According to transition-state theory on RPBE//r2SCAN+rVV10, the etch step *RuCl3 + *Cl → RuCl4(g) (the Ru is an adatom, and takes Cl from the terrace) on (10-10) surface of ruthenium carrying 6.5 Cl per nm² on the terrace (0.92 nm² cell) (remark: not checked against measurements; its electronic state is in doubt; r2SCAN+rVV10's magnetism here may be an artefact; the products lie above the transition state) has a log10 of the rate constant of crossing the barrier in s⁻¹ (25 °C) of 4.2, a log10 of the rate constant of crossing the barrier in s⁻¹ (250 °C) of 7.7 and a log10 of the rate constant of crossing the barrier in s⁻¹ (600 °C) of 9.5.
At the r²SCAN level, Bi diffusing by the vacancy mechanism in NbC (space group Fm-3m, no. 225) (on C's site, paired with a vacancy of C) (remark: not checked against measurements; activation energies built on it missed their lab check) shows a migration barrier (in all three dimensions) of 3.39 eV and a top of the highest hop in which the guest moves (above the lowest guest-vacancy pair) of 2.87 eV.
According to r²SCAN, N on Si's site with added H near the interface of pseudomorphic Si0.75Ge0.25 on Si(001) (7.2 Å into the Si from interface 1) (remark: one site in one model; not checked against measurements) has a binding energy (positive if bound) relative to interstitial H 6.8 Å into the Si (Fermi level at the VBM of Si0.75Ge0.25) of 1.90 eV, a binding energy (positive if bound) relative to interstitial H 6.8 Å into the Si (Fermi level at mid-gap of Si0.75Ge0.25) of 2.19 eV and a binding energy (positive if bound) relative to interstitial H 6.8 Å into the Si (Fermi level at the CBM of Si0.75Ge0.25) of 1.78 eV.
According to HSE06, Co on Ti's site in rutile TiO2 (space group P42/mnm) (charge +1, spin 1, about C1 symmetry, nucleus: O with 3 Ti at 1.93 to 1.99 Å, 2.83 Å from the atom with the most spin, mean of 2 alike) (remark: this charge is never the stable one) has a principal ¹⁷O hyperfine value (smallest in size) of -0.13 MHz, a principal ¹⁷O hyperfine value (middle in size) of -0.20 MHz, a principal ¹⁷O hyperfine value (largest in size) of -4.46 MHz and a core-polarization part of the isotropic ¹⁷O hyperfine coupling of 1.08 MHz.
According to ωB97M-V//ωB97X-D3(BJ), the ligand-exchange pathway from In(CH<sub>3</sub>)Cl<sub>2</sub> + Al(CH<sub>3</sub>)<sub>3</sub> to In(CH<sub>3</sub>)<sub>2</sub>Cl + Al(CH<sub>3</sub>)<sub>2</sub>Cl in the gas phase (remark: not checked against measurements) has a reaction enthalpy at 298 K of -44.1 kJ/mol, a Gibbs energy of reaction at 100 °C and 1 bar of -46.5 kJ/mol, a Gibbs energy of reaction at 200 °C and 1 bar of -47.2 kJ/mol, a Gibbs energy of reaction at 300 °C and 1 bar of -48.0 kJ/mol and a Gibbs energy of reaction at 400 °C and 1 bar of -48.7 kJ/mol.
At the HSE06 level, H interstitial close to the Si(001)/SiO<sub>2</sub> interface (2.7 Å into the amorphous SiO2 from interface 1, bonded to 1 O at charge +1, bonded to 1 Si at charge -1, Fermi level at the VBM of Si, against H2 molecules) (remark: one site in one model; not checked against measurements) shows a formation energy (charge 0) of 2.47 eV and a formation energy (charge -1) of 3.00 eV.
According to RPBE on r2SCAN+rVV10 geometries, a shorted capacitor of polar (Pca21) Hf0.5Zr0.5O2 (111) between Pt(111) electrodes (6 cation planes thick, ordered alloy, fcc Pt strained to fit the film, abrupt single-domain model, polarization counted from cubic fluorite, with W in place of all the outermost cations and 1 O added for each outermost cation at its top interface, at the bottom electrode) (remark: the same calculation in r2SCAN+rVV10 missed its lab check; an electrode reconstructed; sensitive to spin; includes any change in the interface's bonding) has a change in the electron barrier on polarization switching (pointing away from the electrode minus toward it) of -0.04 eV.
At the r²SCAN level, an O atom (bonded to 4 Zn; 3.49 Å from the defect) at an O vacancy (charge +2; the missing O was bonded to 4 Zn; nearest metals Zn at 2.1 Å, Zn at 2.6 Å, Zn at 2.7 Å, Zn at 2.8 Å and Zn at 3.4 Å) in gallium zinc oxide (amorphous, 1 Ga per 5 Zn) (remark: such values missed their lab check; a learned potential made the glass; the sign means little, as η is near 1) shows a quadrupole coupling C_Q of ¹⁷O of 1.25 MHz and a field-gradient asymmetry η of 0.99.
At the RPBE level, InAs (space group F-43m, no. 216) (under a constant hydrostatic tension of 2 GPa, in tension along [111], other stresses relaxed, stress and strain counted from the hydrostatic state) (remark: not checked against measurements) shows an ideal tensile strength (first peak of the true stress) of 5.08 GPa and an engineering tensile strain at the peak stress of 11.9 %.
According to HSE06, polar orthorhombic (Pca21) ZrO2 with La on 6.25% of the cation sites and Cl on 3.12% of the anion sites (stress-free, one quasi-random Zr30La2O62Cl2 cell) has a mean static permittivity (at fixed strain) of 26.4, a static permittivity along the long axis a (at fixed strain) of 22.5, a static permittivity along b (at fixed strain) of 28.3 and a static permittivity along the polar axis c (at fixed strain) of 28.5.
At the r2SCAN+rVV10 level, the reaction O-SiH2(NMe2)* + NH3 → O-SiH2(NH2)* + HNMe2 (co-reactant's ligand exchange; following O-H* + SiH2(NMe2)2 → O-SiH2(NMe2)* + HNMe2; the grafted Si is bonded to one O of the surface) on (101)-oriented alpha-cristobalite SiO<sub>2</sub> with a silanol number of 4.9 OH/nm2 (all single silanols) (1.63 nm² cell) shows a highest occupied level of the slab (before the step, relative to vacuum) of -6.42 eV, a lowest unoccupied level of the slab (before the step, relative to vacuum) of -1.11 eV, a highest occupied level of the slab (after the step, with any gaseous product gone, relative to vacuum) of -7.31 eV and a lowest unoccupied level of the slab (after the step, with any gaseous product gone, relative to vacuum) of -1.25 eV.
According to TASK, defect complex of W_Zn and H near the interface of amorphous HfO<sub>2</sub> on amorphous InGaZn<sub>4</sub>O<sub>7</sub> (0.3 Å into the amorphous HfO2 from interface 1) (remark: one site in one model; one charge is only metastable; the glass itself may hold the carrier; the passivant doesn't stay bonded at the defect; includes a wider rearrangement of the stack; the same calculation in HSE06 missed its lab check) has a transition level above valence band of amorphous InGaZn4O7 (+4/+3) of 2.54 eV.